Q: What does GGA-PBEsol give for substitutional Zr on the Ti site in rhombohedral intermetallic LaTi2Zn9 (R-3m) (dopant: Zr, 12.5%)?
A: The electronic DOS in a window of about ±0.4 eV centered on the Fermi energy is 0.597 states/eV per atom, the spin polarization P close to the Fermi level is -9.76 %, the cell spin magnetic moment is 8.562 μ_B and the largest local spin magnetic moment μ_spin is 0.885 μ_B.

Task: estimate the HSE03 result for a neutral Ni-on-Si antisite defect in orthorhombic Ni2Si (nickel silicide) (Pmmn) (36 atoms per supercell).
Answer: electronic DOS in a window of about ±0.4 eV centered on the Fermi energy 0.428 states/eV per atom

Q: What does HSE12s give for orthorhombic LiLaGe2 (lithium lanthanum germanide) (Pnma)?
A: The electronic DOS in a window of about ±0.4 eV centered on the Fermi energy is 0.224 states/eV per atom.

Q: What does r²SCAN give for a neutral W vacancy (next to 4 Mo and 4 W) in W5Mo2 (R-3m) (28-atom cell)?
A: The electronic DOS in a window of about ±0.4 eV centered on the Fermi energy is 0.487 states/eV per atom.

Q: What does HSE give for monoclinic Sc6Ge2PTe3 (C2/m)?
A: The electronic DOS in a window of about ±0.4 eV centered on the Fermi energy is 0.216 states/eV per atom.

Q: What does r2SCAN+rVV10 give for monoclinic MnS2 (manganese sulfide) (Pm) (remark: doubtful)?
A: The electronic DOS in a window of about ±0.4 eV centered on the Fermi energy is 0.181 states/eV per atom and the largest local spin magnetic moment μ_spin is 2.982 μ_B.
Experiment gives MnS2 (pyrite, Pa-3) an ordered moment of 5 μB (for Mn).

Task: estimate the rev-vdW-DF2 result for tetragonal CdSn2Se2S (I4/mmm).
Answer: electronic DOS in a window of about ±0.4 eV centered on the Fermi energy 0.106 states/eV per atom and ΔE_mix vs. I4/mmm CdSn2S3 and I4/mmm CdSn2Se3 7.958 meV/atom

Q: What does optPBE-vdW give for orthorhombic intermetallic WCo5PtAl (Amm2)?
A: The electronic DOS in a window of about ±0.4 eV centered on the Fermi energy is 1.142 states/eV per atom, the spin polarization P close to the Fermi level is -31.18 % and the largest local spin magnetic moment μ_spin is 1.108 μ_B.